DFT results

When La6RuZn2 [Amm2] is calculated with r²SCAN, the density is 6.75 g/cm³.